Calculated properties

Crystal	Symmetry	System	Functional	Remark	Result
gas-phase dissociation Ti(NMe2)(OH)2⁺ → Ti(OH)2 + NMe2⁺ (rearranged)	-	-	ωB97M-V//ωB97X-D3(BJ)	not checked against measurements	E_diss at 0 K 2.58 eV
amorphous 2:3:1 indium-gallium-zinc oxide	-	Ga atom (bonded to 4 O at 1.81 to 1.87 Å) (the highest in coupling of 3 such), pristine structure from quench run 7	LAK on r2SCAN geometries	such values missed their lab check; a learned potential made the glass	⁷¹Ga NMR quadrupolar coupling parameter C_Q 14.8 MHz
wurtzite aluminum nitride	-	Si–vacancy defect pair (Si_{Al}–V_{N}), total magnetization (μB): 1 for q = +3, 0 for q = +2, metastable minimum for q = +3	HSE06	one charge is never the lowest (negative U); the pair isn't bound at some charges; such barriers missed their lab check, and real ones can be far lower	classical hole capture barrier at charge +2 from the configuration coordinate diagram 0.12 eV; nonradiative hole capture barrier in the Marcus approximation, charge state +2 before capture 0.11 eV
α-aluminum oxide	No. 167	Ir incorporated on the Al sublattice (Ir_{Al}), charge -1, spin 1/2, about C1 symmetry, nucleus: O with 3 Al at 1.82 to 2.01 Å and 1 Ir at 2.08 Å, 2.08 Å from the atom with the most spin	HSE06	-	smallest-magnitude principal value of the ¹⁷O hyperfine tensor -7.52 MHz; ¹⁷O A-tensor eigenvalue of intermediate magnitude -7.54 MHz; oxygen-17 hyperfine interaction tensor eigenvalue farthest from zero -13.1 MHz; core-polarization contribution to the ¹⁷O isotropic hyperfine coupling constant 0.61 MHz
wurtzite-type Al0.67Sc0.33N with calcium substituted on 2.08% and silicon on 2.08% of the cation sites	-	fully relaxed, one Al30Sc16SiCaN48 SQS, uniform switching through the layered hexagonal (P6_3/mmc) structure	r2SCAN+rVV10	-	mean distance moved by the anions relative to the cations 1.057 Å; effective charge per anion over the polarisation reversal path -3.02 e
the reaction Ir(CH2CHCH2)(CO)3* → Ir(CH2CHCH)(CO)3* + H* on Ir(111) precovered with 5.6 CO per nm²	-	1.61 nm² cell	RPBE//rev-vdW-DF2	the barrier may be far too high, as the path may not begin at the reactant's lowest pose	energy of the activated complex relative to the reactant in the gas phase 0.66 eV; difference in gas-referenced transition-state energy between the covered and clean surfaces (covered − clean) 1.63 eV
α-cristobalite SiO2(101) slab bearing 4.9 single silanols (≡Si-OH) per square nanometer of surface	-	band of the Si-O stretch of OH bonded to Si (the higher in wavenumber of 2 such; one mode per cell) at the reacting site after the step O-Hf(C5H5)2Cl* + H2O → O-Hf(C5H5)2(OH)* + HCl (earlier: HfCp2Cl2 binds at O-H and loses Cl as HCl), in-plane cell area of 1.6 nm²	rev-vdW-DF2	the product may have lower forms	d_avg of the bonds involved in the stretching mode 1.614 Å
splitting of the Si–Si bond of the SiGe model cluster SiF3-Si(SiH3)2GeH3 in water with HF2⁻ as the etching species	-	explicit solvation by 3 further H2O, 1 mol dm⁻³ etchant, by an associative mechanism	ωB97M-V/SMD//B3LYP-D4	this method missed its lab check	ΔG of the product complex vs. separated reactants (25 °C) -142.7 kJ/mol
Si self-diffusion along the Σ3 (112)[1-10] symmetric tilt grain boundary in diamond-cubic Si	-	in the 0 charge state	HSE06	not checked against measurements	activation energy for diffusion along [1-10] (including any defect formation energy) 2.95 eV; activation energy for diffusion along [11-1] (including any defect formation energy) 4.09 eV
reaction AlH(acac)* → Al(acac)* + H* on Al/Ru-terminated RuAl(110)	-	acac: acetylacetonate	harmonic transition-state theory on optB88-vdW//rev-vdW-DF2	the same calculation in rev-vdW-DF2 missed its lab check on barriers	log10 of the rate constant of the forward reaction in s⁻¹ at 200 °C 10.9; log10 of the rate constant of the forward reaction in s⁻¹ at 300 °C 11.4; log10 of the rate constant of the forward reaction in s⁻¹ at 400 °C 11.7
non-crystalline InGaZnO4	-	O atom (bonded to 1 In, 1 Ga and 2 Zn; 2.91 Å from the defect) at an O vacancy with one H 2.7 Å away (charge -1; as H on metal; the missing O was bonded to 1 In and 3 Zn; the metals nearest to the vacant site are In at 1.4 Å, Zn at 2.2 Å, Zn at 2.4 Å, Zn at 3.0 Å and In at 3.2 Å)	HSE06 on r2SCAN geometries	such values missed their lab check; a learned potential made the glass; metals trap two of the electrons, and in HSE06 such forms are almost never as stable as charge +1; includes a lasting rearrangement of the glass	¹⁷O quadrupolar coupling constant C_Q 3.31 MHz
m-HfO2(-111) surface, modified from bare by replacing O with 2 F (3.1 nm⁻²)	-	recoil ejection of HfF from the surface, collective outward-normal kick to HfF including bridging ligands, 4 Hf-O, 2 Hf-F and 1 F-Hf surface bonds, Hf 1.78 Å below the highest atom, 1.31 nm² cell, 0 K	r2SCAN molecular dynamics	not checked against measurements; may be off, as the trajectory didn't conserve energy well	estimated final outward KE of escaped HfF2O following a recoil of 16.55 eV 0.29 eV
atomic Cl adsorbed on Al-terminated Al3Ta(110) precovered with 8.6 Cl per nm²	-	1.4 nm² cell	optB88-vdW//rev-vdW-DF2	the same calculation in rev-vdW-DF2 missed its lab check on clean surfaces; the surface itself rearranges; an adsorbed state may be short-lived; the layer has a lower arrangement that the search missed; may include a further rebuilding of the surface	adsorption energy (negative values indicate binding) -3.18 eV
freestanding GaN thin film with (0001) orientation and 7 cation layers derived from the wurtzite structure (P63mc)	-	2×2 slab, 3 OH⁻ on the positive face and 3 H⁺ on the negative face, 1 Y on the Ga sublattice per 35 Å² cell, in the outermost cation layer next to the H⁺-covered face	r2SCAN on r2SCAN+rVV10 geometries	the same calculation in r2SCAN+rVV10 missed its lab check	segregation energy relative to the middle of the film (negative = favorable) -0.036 eV per Y
gaseous Fe(CO)4(PH3)	-	name: tetracarbonyl(phosphine)iron	G0W0@ωB97X-D3(BJ)//ωB97X-D3(BJ)	not checked against measurements	ionization energy of occupied level 1, counted from the highest, degenerate levels grouped 7.8 eV; ionization energy of occupied level 2, counted from the highest, degenerate levels grouped 9.1 eV; ionization energy of occupied level 3, counted from the highest, degenerate levels grouped 12.0 eV; ionization energy of occupied level 4, counted from the highest, degenerate levels grouped 14.3 eV; ionization energy of occupied level 5, counted from the highest, degenerate levels grouped 14.3 eV; ionization energy of occupied level 6, counted from the highest, degenerate levels grouped 14.8 eV
non-crystalline In-Zn oxide of metal composition In:Zn = 5:1	-	O atom (bonded to 3 In; 3.33 Å from the defect) at interstitial H (charge -1; as H on metal; nearest metals In at 1.8 Å, In at 1.9 Å, Zn at 2.2 Å, Zn at 3.5 Å and In at 3.5 Å)	r²SCAN	such values missed their lab check; a learned potential made the glass; usually not the lowest form at this charge	¹⁷O quadrupolar coupling constant C_Q 5.53 MHz; ηQ 0.46
zinc-blende ZnS	No. 216	O in an interstitial position (O_{i})	r2SCAN with HSE06 band edges	a lower state may be missing	highest stable charge state 1 e; lowest stable charge state q -2 e
gas-phase dissociation Cu(dmae)2⁻ (rearranged) → Cu(dmae)⁻ + dmae	-	dmae: 2-dimethylaminoethoxo	ωB97M-V//ωB97X-D3(BJ)	not checked against measurements	E_diss at 0 K 4.21 eV
ScF3(100), fivefold site	-	reaction Sc(tfac)* + F* + Htfac(g) → Sc(tfac)2* + HF(g) (tfac = trifluoroacetylacetonate) at a top Sc atom (originally bonded to 5 F), surface area of 1.62 nm² per cell	rev-vdW-DF2//r2SCAN+rVV10	not checked against measurements; a state may be metastable; includes a rearrangement of the surface	reaction energy of the ligand's uptake 0.69 eV
diamond (carbon)	-	substitutional N atom (N_{C}), total magnetic moment 0 μB for q = +1 and 1 μB for q = 0	r²SCAN	the carrier changes its orbital on the way; such barriers missed their lab check, and real ones can be far lower	Marcus barrier height for electron trapping at the defect with charge +1 0.03 eV; nonradiative hole capture barrier in the Marcus approximation, charge state 0 before capture 0.58 eV
beta-Ga2O3	C2/m	N on O's site next to a vacancy of Ga, on the Ga site with 4 O neighbours at a mean 1.84 Å and the O site with 3 Ga neighbours at a mean 1.87 Å, net spin 1 μB at charge -1 and 0 μB at charge -2, in a metastable form at charge -1	r²SCAN	one charge is never the lowest (negative U); from an extrapolated curve; such values missed their lab check	Franck–Condon relaxation energy in charge state -1 after a vertical transition from charge state -2 1.13 eV; SHR in charge state -1, from the geometry of charge state -2 33
one P atom on free-standing monolayer 1H-WS2 with one S vacancy in the upper face	-	-	RPBE-D3(0) on r2SCAN+rVV10 geometries	r2SCAN+rVV10 missed the one such barrier measured; bonds of the sheet break open; new bonds form within the sheet; a lower path may be missing; the atom probably desorbs more easily than it passes; partly strain, at r2SCAN+rVV10's lattice constant	permeation barrier from above, referenced to the landing site 6.60 eV; translocation barrier from the lower-side landing site 3.04 eV
non-crystalline Ga-Zn oxide of metal composition Ga:Zn = 1:5	-	Zn atom (bonded to 4 O; 2.96 Å from the defect) at interstitial H (charge -1; as H on metal; nearest metals Zn at 1.7 Å, Zn at 1.8 Å, Zn at 2.9 Å, Zn at 3.0 Å and Ga at 3.1 Å)	LAK on r2SCAN geometries	such values missed their lab check; a learned potential made the glass; usually not the lowest form at this charge	⁶⁷Zn quadrupole coupling constant (C_Q) 21.1 MHz
non-crystalline In-Ga oxide of metal composition In:Ga = 1:2	-	Ga atom (bonded to 4 O; 3.76 Å from the defect) at an O vacancy (charge +2; the missing O was bonded to 3 Ga; nearest metals Ga at 2.2 Å, Ga at 2.6 Å, Ga at 2.6 Å, Ga at 3.1 Å and Ga at 3.2 Å)	LAK on r2SCAN geometries	such values missed their lab check; a learned potential made the glass; includes a lasting rearrangement of the glass	⁷¹Ga NMR quadrupolar coupling parameter C_Q -10.0 MHz
glassy LaAlO3	-	one Ne atom, at one cell's bottleneck, in a ring of 1 Al, 3 La and 4 O atoms, centred 1.68 Å from the nearest atom of the undisturbed glass, closest contact Ne to O 2.40 Å	rev-vdW-DF2 on r2SCAN+rVV10 geometries	not checked against measurements; a learned potential made the glass; bonds of the glass change	percolation barrier for permeation through the glass, measured from the free gas 1.68 eV
Si3N4(0001) (β phase, OH coverage: 6.0 nm⁻², NH coverage: 6.0 nm⁻²)	-	one impact of a neutral 50 eV Ar atom, incident along the normal, aimed at a point 0.1 Å from the highest Si atom, on a line that passes 0.96 Å from O 1.2 Å above the top and 1.84 Å from H 1.1 Å above the top, slab at 0 K, at the moment of the greatest force on the projectile	r2SCAN molecular dynamics	one trajectory, not a mean	net force on the projectile 46.4 eV/Å; rNN(projectile–Si) 1.51 Å; instantaneous penetration depth of the projectile from the topmost host atom (negative above it) -1.12 Å; kinetic energy (KE) of the impinging particle 11.26 eV
Al3Ni2	No. 164	Nb incorporated on the Al sublattice (Nb_{Al}), most favorable crystallographically distinct site, rich conditions limited only by the pure elements or spontaneous vacancies, no other intermetallics or compounds included	PBEsol on r2SCAN geometries	not checked against measurements	Nb impurity formation energy in the Ni-rich limit, referenced to bulk Nb 0.66 eV; Nb impurity formation energy in the Al-rich limit, referenced to bulk Nb 1.70 eV
gallium nitride	No. 186	substitutional S on the N site at a perfect basal ⟨a⟩ screw dislocation, Burgers vector 1/3⟨11-20⟩, line along ⟨11-20⟩, core structure: shuffle set, in the middle of a six-membered ring, one defect per 12.7 Å of line	HSE06 on r2SCAN geometries	the same calculation in r2SCAN missed its lab check in Si	segregation energy to the dislocation for charge state +1, sign chosen so that positive means attraction 0.98 eV
zinc-blende gallium arsenide	No. 216	N–Se defect pair (N_{As}–Se_{As}), charge +1, Cs symmetry, local vibrational mode: the 2nd highest of 3	r²SCAN	-	harmonic ¹⁴N → ¹⁵N isotope shift for the defect N atom -14.2 1/cm
Ir-doped stepped Ru(10-15) (one dopant atom on the Ru site 0.8 Å below the surface)	-	-	BEEF-vdW on rescaled rev-vdW-DF2 geometries	the same calculation in rev-vdW-DF2 missed its lab check on pure metals	E_sub (Ir replacing Ru, solid Ir and Ru as references) -0.28 eV; E_seg (vs. equivalent site 3.9 Å deep, negative when this site is preferred) -0.10 eV
hydroxylated (001) surface of anatase TiO2 with 4.7 terminal OH groups per nm²	-	Cl atom (bonded to Zr, and to Ti of the surface; one of 3 alike) of intact adsorbed ZrCl4, θ = 0.78 nm⁻²	r2SCAN ΔSCF on r2SCAN+rVV10 geometries	not checked against measurements; the real surface's full reconstruction is left out	Cl 2p3/2 XPS chemical shift referenced to the Cl atom bonded to Zr in the free ZrCl4 molecule -1.95 eV; initial-state term of ΔEB(Cl 2p3/2) relative to Cl attached to Zr in ZrCl4 gas -0.48 eV; screening contribution to the Cl 2p3/2 binding energy shift with respect to Cl bound to Zr in gaseous ZrCl4 -1.47 eV
TS2 for Sc–O bond cleavage in Sc(OH)2(H2O)-OSc(OH)2(H2O) (Sc2O3 cluster model) by aqueous HF2⁻	-	3 further explicit waters, etchant at 1 mol/L, a path on which the metal first binds the new group; at this point: Sc-F forms	B3LYP-D4/C-PCM	-	imaginary-mode frequency νi (magnitude) 115 1/cm; incipient Sc–F bond length 2.759 Å